DFT results

HSE06 on r2SCAN+rVV10 geometries gives Eu-doped tetragonal (P42/nmc) HfO₂ with Eu on 6.25% of cation sites and compensating vacancies on 1.56% of O sites (fully relaxed, single Hf₃₀Eu₂O₆₃ SQS) (remark: not checked against measurements; the tetragonal cell is distorted, and is tetragonal only on average; 4f levels left out) a highest filled level relative to the polar Pca21 phase's (aligned at the anions) of -0.01 eV and a lowest empty level relative to the polar Pca21 phase's (aligned at the anions) of 1.11 eV.
HSE06 on r2SCAN+rVV10 geometries gives m-ZrO₂ (space group P21/c) with Al on 12.5% of the cations and 3.12% of the O sites vacant for charge compensation, dopants filling successive adjacent cation planes perpendicular to the polar phase's a axis (Zr₂₈Al₄O₆₂ supercell, zero stress) (remark: not checked against measurements; the polar phase is strongly distorted) a highest filled level relative to the polar Pca21 phase's (aligned at the anions) of 0.02 eV and a lowest empty level relative to the polar Pca21 phase's (aligned at the anions) of -0.11 eV.
HSE06 on r2SCAN+rVV10 geometries predicts that tetragonal (P42/nmc) Hf₀.₅Zr₀.₅O₂ co-doped with 6.25 at.% Sc and 6.25 at.% P (cation basis) (fully relaxed, single Hf₁₄Zr₁₄Sc₂P₂O₆₄ SQS) (remark: not checked against measurements; the tetragonal cell is distorted, and is tetragonal only on average) has a highest filled level relative to the polar Pca21 phase's (aligned at the anions) of -0.24 eV and a lowest empty level relative to the polar Pca21 phase's (aligned at the anions) of 0.20 eV.
HSE06 on r2SCAN+rVV10 geometries predicts that La-doped antipolar orthorhombic Pbca Hf₀.₇₅Zr₀.₂₅O₂ with 6.25% La on the cation sites and 1.56% charge-compensating O vacancies on the O sites (fully relaxed, single Hf₂₃Zr₇La₂O₆₃ SQS) (remark: not checked against measurements) has a highest filled level relative to the polar Pca21 phase's (aligned at the anions) of -0.03 eV and a lowest empty level relative to the polar Pca21 phase's (aligned at the anions) of 0.09 eV.
HSE06 on r2SCAN+rVV10 geometries gives cation-anion co-doped m-ZrO₂ (P21/c), Ta on 6.25% of cation sites, N on 3.12% of anion sites (fully relaxed, single Zr₃₀Ta₂O₆₂N₂ SQS) (remark: not checked against measurements) a highest filled level relative to the polar Pca21 phase's (aligned at the anions) of -0.04 eV and a lowest empty level relative to the polar Pca21 phase's (aligned at the anions) of -0.18 eV.
HSE06 on r2SCAN+rVV10 geometries predicts that antipolar orthorhombic Pbca Hf₀.₅Zr₀.₅O₂ with cation fractions of 12.5% yttrium and 6.25% tungsten (fully relaxed, single Hf₁₃Zr₁₃Y₄W₂O₆₄ SQS) (remark: not checked against measurements) has a highest filled level relative to the polar Pca21 phase's (aligned at the anions) of -0.07 eV and a lowest empty level relative to the polar Pca21 phase's (aligned at the anions) of -0.07 eV.